DFT results

According to GGA-PBE, Sc2Ta2Al3 (P6/mmm) has an electronic density of states near the Fermi level (within about 0.2 eV) of 0.576 states/eV per atom. At the optB88-vdW level, hexagonal Ta₂TiN₃ (P-6, #174) shows an electronic density of states near the Fermi level (within about 0.2 eV) of 0.252 states/eV per atom. At the GGA-PBE level, Ti4ZnPbC2 (P-6m2) (-1% uniaxial strain along [11-20]) (remark: doubtful: the average over energy may be far from the value at the Fermi level itself, and can even change the other way) shows an electronic density of states near the Fermi level (within about 0.2 eV) of 0.481 states/eV per atom. According to GGA-PBE, eta-AuSn₄ (Ccce, #68) (lattice fixed to that of CuSn₄) has an electronic density of states near the Fermi level (within about 0.2 eV) of 0.435 states/eV per atom. According to MS2, a two-dimensional structure of AlSb (uniaxial ΔL/L0 = +1.5% along the in-plane direction orthogonal to a shortest lattice vector) has an electronic density of states near the Fermi level (within about 0.2 eV) of 0.486 states/eV per atom and a uniaxial stress (tension positive) of 0.035 N/m. According to GGA-PBE, orthorhombic TiNbRu₂ (Pmma, #51) (-1% (001) biaxial strain) has an electronic density of states near the Fermi level (within about 0.2 eV) of 0.629 states/eV per atom, a strain-induced change in total energy of 3.621 meV/atom and a mean in-plane stress (negative in compression) of -3.691 GPa. According to AM05, tetragonal SrZnOsO₄ (I4mm, #107) has an electronic density of states near the Fermi level (within about 0.2 eV) of 0.427 states/eV per atom. At the DFT-LDA level, tetragonal PbSi₂ (I4/mmm, #139) shows an electronic density of states near the Fermi level (within about 0.2 eV) of 0.469 states/eV per atom. At the GGA-PBEsol level, Ag3Al5 (P4/mmm) (+2% biaxial strain in the (001) plane) shows an electronic density of states near the Fermi level (within about 0.2 eV) of 0.345 states/eV per atom, a strain-induced change in total energy of 6.910 meV/atom and a mean in-plane stress (negative in compression) of 3.212 GPa. According to GGA-PBEsol, hexagonal W₂CGe (P6₃/mmc, #194) has an electronic density of states near the Fermi level (within about 0.2 eV) of 0.488 states/eV per atom. According to optB88-vdW, TaNbN2 (Pmmn) (at 10 GPa) has an electronic density of states near the Fermi level (within about 0.2 eV) of 0.411 states/eV per atom. At the GGA-PBEsol level, tetragonal WRu (P4/mmm, #123) shows an electronic density of states near the Fermi level (within about 0.2 eV) of 0.980 states/eV per atom, a mean magnitude of the group velocity on the Fermi surface of 6.036 10⁵ m/s, a Voigt–Reuss–Hill shear modulus of 145.7 GPa, a VRH Young's modulus of 381.0 GPa, a C11 of 592.6 GPa and a C12 of 140.2 GPa. According to PBE+D3(BJ), a two-dimensional structure of Ga₂STe₂ has an electronic density of states near the Fermi level (within about 0.2 eV) of 0.356 states/eV per atom. At the DFT-LDA level, monoclinic ordered Ta₀.₅Nb₀.₅Al₃ (C2/m, #12) shows an electronic density of states near the Fermi level (within about 0.2 eV) of 0.136 states/eV per atom. At the GGA-PBEsol level, monoclinic Zr₂NbWC₄ (C2/m, #12) shows an electronic density of states near the Fermi level (within about 0.2 eV) of 0.328 states/eV per atom. At the DFT-LDA level, orthorhombic Hf₂CoPd₃Si₄ (C222, #21) (remark: doubtful: the smearing may have much effect on the result) shows an electronic density of states near the Fermi level (within about 0.2 eV) of 0.631 states/eV per atom and a largest local magnetic moment (spin contribution) of 0.001 μ_B. At the GGA-PBEsol level, orthorhombic Hf₂TiVN₄ (Cmmm, #65) (+2% (001) biaxial strain) shows an electronic density of states near the Fermi level (within about 0.2 eV) of 0.421 states/eV per atom, a degree of spin polarisation around EF of -9.96 %, a largest local magnetic moment (spin contribution) of 1.187 μ_B, a strain-induced change in total energy of 13.82 meV/atom and a mean in-plane stress (negative in compression) of 10.70 GPa. According to GGA-PBE, Hf3Zr2C2N3 (R3m) (-1.6% biaxial strain in the (0001) plane) has an electronic density of states near the Fermi level (within about 0.2 eV) of 0.237 states/eV per atom, a strain-induced change in total energy of 10.54 meV/atom and a mean in-plane stress (negative in compression) of -8.563 GPa. According to r²SCAN+SOC, trigonal ordered Ge₁.₅Si₀.₅C (P3m1, #156) (under 2 GPa) has an electronic density of states near the Fermi level (within about 0.2 eV) of 0.275 states/eV per atom. According to r²SCAN, orthorhombic KScNb₂O₆ (Amm2, #38) (lattice fixed to that of KScTi₂O₆) has an electronic density of states near the Fermi level (within about 0.2 eV) of 0.306 states/eV per atom. According to GGA-PBE, cubic SiPd (F-43m, #216) has an electronic density of states near the Fermi level (within about 0.2 eV) of 0.434 states/eV per atom, a mean magnitude of the group velocity on the Fermi surface of 9.815 10⁵ m/s, a C11 of 90.33 GPa, a C12 of 97.14 GPa and a C44 of -8.80 GPa. According to PW91, Ag6GaBi (Pmm2) has an electronic density of states near the Fermi level (within about 0.2 eV) of 0.303 states/eV per atom. According to GGA-PBEsol, cubic NiPtCuAl (F-43m, #216) has an electronic density of states near the Fermi level (within about 0.2 eV) of 0.485 states/eV per atom and a mean magnitude of the group velocity on the Fermi surface of 6.540 10⁵ m/s. At the GGA-PBEsol level, φ-AgIn₂ shows an electronic density of states near the Fermi level (within about 0.2 eV) of 0.425 states/eV per atom. According to GGA-PBEsol, α-NiS (-1.2% (0001) biaxial strain) has an electronic density of states near the Fermi level (within about 0.2 eV) of 0.599 states/eV per atom, a mean magnitude of the group velocity on the Fermi surface of 3.606 10⁵ m/s, a strain-induced change in total energy of 3.007 meV/atom and a mean in-plane stress (negative in compression) of -3.017 GPa. At the r²SCAN level, Ag shows an electronic density of states near the Fermi level (within about 0.2 eV) of 0.257 states/eV per atom, a mean magnitude of the group velocity on the Fermi surface of 14.73 10⁵ m/s, a Voigt–Reuss–Hill shear modulus of 30.47 GPa, a VRH Young's modulus of 83.23 GPa, a VRH Poisson's ratio of 0.366 and an aggregate compressional wave velocity VP of 3.728 km/s. In experiments on it, the shear modulus is 30 GPa (polycrystal, annealed, commercial purity), the Young's modulus is 83 GPa (polycrystal, annealed, commercial purity), the Poisson's ratio is 0.37 (fcc, 298 K) and the longitudinal speed of sound is 3.65 km/s (isotropic). According to r²SCAN, HfAg5Sn2 (Pmm2) has an electronic density of states near the Fermi level (within about 0.2 eV) of 0.378 states/eV per atom. At the PBE+D3+U level, cubic TmAu (Pm-3m, #221) (lattice fixed to that of TmHg) (remark: doubtful: the average over energy may be far from the value at the Fermi level itself, and can even change the other way) shows an electronic density of states near the Fermi level (within about 0.2 eV) of 4.121 states/eV per atom, a mean magnitude of the group velocity on the Fermi surface of 1.242 10⁵ m/s and a degree of spin polarisation around EF of -84.53 %. At the DFT-LDA level, tetragonal ordered HgTe₀.₆S₀.₄ (I4/mmm, #139) shows an electronic density of states near the Fermi level (within about 0.2 eV) of 0.469 states/eV per atom. At the GGA-PBEsol level, orthorhombic NiSi (Pnma, #62) ((001)-plane biaxial strain: +3%, cell clamped out of plane) shows an electronic density of states near the Fermi level (within about 0.2 eV) of 0.263 states/eV per atom, a strain-induced change in total energy of 28.37 meV/atom and a mean in-plane stress (negative in compression) of 11.72 GPa. According to r²SCAN+rVV10, rhombohedral FePdSi₄ (R-3m, #166) ((0001)-plane biaxial strain: -2.25%, cell clamped out of plane) has an electronic density of states near the Fermi level (within about 0.2 eV) of 0.279 states/eV per atom. At the DFT-LDA level, Hf5Al2C3 (R-3m) (at 12 GPa) shows an electronic density of states near the Fermi level (within about 0.2 eV) of 0.279 states/eV per atom.